First-principles data

Formula & Symmetry & Case & Functional & Remark & Result \\
\hline
amorphous In-Ga oxide (In:Ga = 1:5) & - & O atom (bonded to 3 Ga; 3.22 Å from the defect) at an O vacancy holding one H (charge +1; as H on metal; the missing O was bonded to 3 Ga; nearest metals Ga at 1.8 Å, Ga at 2.0 Å, Ga at 2.1 Å, Ga at 3.1 Å and Ga at 3.6 Å) & r²SCAN & not checked against measurements; a learned potential made the glass; without the cell's charged background, about 0.2 eV higher per unit of positive charge; with the core hole its sign may differ & initial-state O 1s binding-energy shift (relative to its element's mean in the defect-free film) 0.14 eV; initial-state O 1s binding-energy shift (relative to the same atom without the defect) -0.08 eV \\
surface decomposition of CH2NH* to CHNH* + H* on the Al termination of Ni2Al3(10-11) & - & - & optB88-vdW//rev-vdW-DF2 & not checked against measurements & reaction energy (each species adsorbed separately) -0.14 eV \\
dimolybdenum carbide & Pbcn & Fe atom occupying a C lattice site, Δμ_i ≤ 0 and vacancy E_f ≥ 0 as the only bounds on the rich limits, no limits from other compounds & RPBE on r²SCAN geometries & not checked against measurements & solution energy (Mo-rich, Fe from bulk Fe) 3.39 eV; solution energy (C-rich, Fe from bulk Fe) 3.94 eV \\
AlN(10-10) fully covered with Al–NH2 and N–H groups (one adsorbate per top-layer Al or N) & - & band of the N-H stretch of weakly hydrogen-bonded NH bonded to three Al (one mode per cell) at the reacting site before the step N-H* + N-Hf(NH2)3* → (N)2Hf(NH2)2* + NH3 (earlier: HfCl4 binds at N-H and loses Cl as HCl, then NH3 replaces the grafted group's Cl with NH2, releasing HCl (three times)), A_cell = 0.9 nm² & r²SCAN+rVV10 & rough for a hydrogen-bonded group & anharmonic wavenumber (Morse estimate) 3213 cm-1 \\
bare θ-TaN(0001), ending in Ta & - & ordered monolayer of the amine C4H11N (R-NH2 → RNH2*, R = butyl), coverage 4.48 molecules nm⁻², 1 per surface cell & rev-vdW-DF2 & not checked against measurements & work function of the uncoated surface 5.30 eV \\
clean wurtzite ZnO(10-10) surface & - & etch step *OH + *OH → *O + H2O(g) (H2O forming from OH and a neighbouring OH; once the site has reacted with 2 HF), 1.34 nm² slab model & transition-state theory on r²SCAN+rVV10 & not checked against measurements; the initial surface may have a lower form; the products lie above the transition state & log10 of the rate constant of crossing the barrier in s⁻¹ (25 °C) -14.8; log10 of the rate constant of crossing the barrier in s⁻¹ (250 °C) -2.7; log10 of the rate constant of crossing the barrier in s⁻¹ (600 °C) 3.7 \\
4H-silicon carbide & - & vanadium atom occupying a Si lattice site adjacent to a Sc atom occupying a Si lattice site, charge-state-specific ground-state geometry & DD-r²SCAN & not checked against measurements & relaxation volume (charge 0) 11.5 Å³; slope of the formation energy with tensile biaxial strain in the (001) plane (charge 0) -380 meV/%; slope of the formation energy with tensile strain under uniaxial stress along [100] (charge 0, minimum over orientations) -157 meV/%; slope of the formation energy with tensile strain under uniaxial stress along [100] (charge 0, maximum over orientations) -142 meV/% \\
amorphous indium gallium zinc oxide with an atomic ratio of In:Ga:Zn = 1:2:1 & - & Zn atom (bonded to 4 O; 3.23 Å from the defect) at interstitial H (charge +1; as a hydroxyl; nearest metals In at 2.6 Å, Zn at 2.7 Å, In at 2.8 Å, Zn at 2.9 Å and In at 3.0 Å) & r²SCAN & not checked against measurements; a learned potential made the glass; without the cell's charged background, about 0.2 eV higher per unit of positive charge; with the core hole its sign may differ & initial-state Zn 1s binding-energy shift (relative to its element's mean in the defect-free film) 0.12 eV; initial-state Zn 1s binding-energy shift (relative to the same atom without the defect) -0.09 eV \\
Ru_Si in TiSi(210) (Si/Ti-terminated, site depth 0.7 Å) & - & axes b < c < a & r²SCAN+rVV10 on rescaled rev-vdW-DF2 geometries & the same calculation in rev-vdW-DF2 missed its lab check on pure metals & substitution energy (Ru taken from solid Ru, Si returned to solid Si) 1.43 eV; segregation energy (from the like site 5.0 Å deep, negative if this site is favored) -0.15 eV \\
transition state 1 in the aqueous-phase Ge–O scission of the GeO2 model cluster Ge(OGeH3)2(OH)-OGeH3 by HF & - & 3 further explicit waters, etchant at 1 mol/L, associative path; at this point: Ge-F forms & ωB97M-V/SMD//B3LYP-D4 & - & Ge-O Wiberg bond order (bond to the leaving group) 0.75; intrinsic atomic orbital charge on the central Ge 1.72 e; intrinsic atomic orbital charge on the leaving O -0.91 e; Ge-F Wiberg bond order (forming bond) 0.14 \\
surface reaction CH3CH(CH3)OH_ads → CH3CH(CH2)OH_ads + H_ads on Ru(0001) with 2.9 × 10¹⁴ cm⁻² of preadsorbed PF3 & - & lateral cell area: 1.02 nm² & rev-vdW-DF2 & this method missed its lab check on clean surfaces' barriers; any barrier to entering the layer is left out & energy of the transition state relative to the gas-phase reactant -0.51 eV \\
clean NiAl(110) surface & - & W atom (bonded to 6 Cl, and to 2 Ni and 2 Al of the surface) of intact adsorbed WCl6, adsorbed at a surface density of 1.08 × 10¹⁴ per cm² & r²SCAN ΔSCF on r²SCAN+rVV10 geometries & its lab check passed, but had no case like this; partly dissociated, with a bond stretched by over 18%; may be in another magnetic state; its calibration, in a metal, may not carry over; at best metastable, as a reacted form is lower; less sure for a transition metal in a compound & core-level W 4f7/2 binding energy (from the Fermi level, calibrated to one measured line) 32.43 eV \\
Al3Ir & P63/mmc & free-standing 1.94 nm thick (10-10) film, 16 atomic layers, both faces Al-terminated & r²SCAN & partly reconstructed from the ideal cut & density of states at the Fermi level 0.175 states/(eV atom) \\
carbon & Fd-3m & substitutional O impurity adjacent to a substitutional Mg impurity, charge 0, spin 1, about Cs symmetry, nucleus: C with 4 C at 1.53 to 1.55 Å, 6.61 Å from the atom with the most spin & HSE06 & the ground state is unsure & principal ¹³C hyperfine value (smallest in size) 9.82 MHz; principal ¹³C hyperfine value (middle in size) 9.97 MHz; principal ¹³C hyperfine value (largest in size) 16.5 MHz; core-polarization part of the isotropic ¹³C hyperfine coupling -2.17 MHz \\
a Ge vacancy near the interface of SiO2 on Si0.5Ge0.5(001) strained to Si & - & 2.0 Å into the Si0.5Ge0.5 from interface 2, at a site bonded to 1 Ge + 3 Si & r²SCAN & one site in one model; one charge is only metastable; the defect moves or rebonds away from this site; a nearby site is lower; a lower state of another sort isn't counted; includes a wider rearrangement of the stack; its rebonding leaves an atom further out short of a bond; not converged with the cell's size; the same calculation in HSE06 missed its lab check & transition level above valence band of Si0.5Ge0.5 (-2/-3) 0.46 eV \\
the gas-phase protolysis WBr5 + HCOOH → W(HCOO)Br4 + HBr & - & - & ωB97X-D3(BJ) (ωB97X-V for some structures) & - & reaction entropy at 298 K and 1 bar -32.5 J/(mol K); zero-point contribution to the reaction enthalpy -11.1 kJ/mol \\